Simulation summary

the reaction Ru(EtCp)(dmpd)* + H* → Ru(EtCp)* + Hdmpd* on Ru(10-15), Hdmpd: 2,4-dimethyl-1,3-pentadiene, dmpd: 2,4-dimethylpentadienyl by harmonic transition-state theory on rev-vdW-DF2 (remark: this method missed its lab check on barriers; an adsorbate's ring lies on the surface, and has nearly left its metal; the barrier may be far too high, as the path may not begin at the reactant's lowest pose; only an estimate, as no saddle converged) → log₁₀(k_−1/s⁻¹), reverse step, per site with θ = 1 for each reacting adsorbate, T = 300 °C -16.3
reaction MoCp2Cl2* + Al(CH3)2* → MoCp2Cl* + Al(CH3)2Cl* on Mo(110) by harmonic transition-state theory on RPBE//rev-vdW-DF2 (remark: an adsorbate's ring lies on the surface, and has nearly left its metal; only an estimate, as no saddle converged) → log₁₀(k_−1/s⁻¹), reverse step, per site with θ = 1 for each reacting adsorbate, T = 300 °C -14.0